wurtzite ZnO (P63mc), Sr on Zn's site, neutral, 1e20 defects/cm³, averaged over directions by HSE06 (partly with r2SCAN force constants) + T-matrix and Boltzmann transport (remark: the same calculation in r2SCAN missed its lab check) -> phonon thermal conductivity at 300 K with the defect's mass mismatch but unchanged force constants 52.1 W/(m K), κL (300 K, defect IFC perturbation only) 35.6 W/(m K)
alpha-Ga2O3 (#167), oxygen-site phosphorus (P_O), charge +5, P relaxed off the site, like an interstitial beside a vacancy, no free-carrier scattering, 1e20 defects/cm³, averaged over directions by r2SCAN + T-matrix and Boltzmann transport (remark: this method missed its lab check on dopants that give free carriers) -> phonon thermal conductivity at 300 K with the defect's mass mismatch but unchanged force constants 16.3 W/(m K)
4H-SiC (P63mc), K on Si's site, 4H polytype, quasi-cubic (k) Si site, charge +1, 2 unpaired electrons, no free-carrier scattering, averaged over directions by r2SCAN + T-matrix and Boltzmann transport (remark: this method missed its lab check on dopants that give free carriers; the defect's scattering is probably a little low; leaves out scattering by the defect's spin or reorientation; rough, as it's largely extrapolated to long waves) -> phonon heat conductivity for 1 × 10²¹ defects per cubic centimeter at 300 K 57.4 W/(m K)
rhombohedral ZnInGaO4 (#160), gallium-site zirconium (Zr_Ga), ordered model, charge +1, no free-carrier scattering, 1e20 defects/cm³ by HSE06 (partly with r2SCAN force constants) + T-matrix and Boltzmann transport (remark: the same calculation in r2SCAN missed its lab check on dopants that give free carriers; the defect's scattering is probably a little low; the real, disordered material conducts heat much less well) -> lattice contribution to the thermal conductivity in the c direction at 300 K 17.2 W/(m K)